Crystal & Symmetry & System & Method & Remark & a$_{iso}$(²⁷Al) [MHz] & b(²⁷Al) = (A$_{∥}$ − A$_{iso}$)/2 [MHz] \\
\hline
wurtzite AlN & P63mc & C on N's site next to C on N's site, charge +1, spin 1/2, about Cs symmetry, nucleus: Al with 4 N at 1.88 to 1.90 Å, 4.92 Å from the atom with the most spin, mean of 2 alike & PBEsol on HSE06 geometries & this charge is never the stable one; the isotropic part lacks core polarization & 5.72 & 0.80 \\
alpha-alumina & - & pair made of a La substitutional on Al and a Ga substitutional on Al, charge +1, spin 1/2, about C1 symmetry, nucleus: Al with 6 O at 1.83 to 1.95 Å, 1.92 Å from the atom with the most spin & r2SCAN on HSE06 geometries & the isotropic part lacks core polarization & -12.0 & 1.71 \\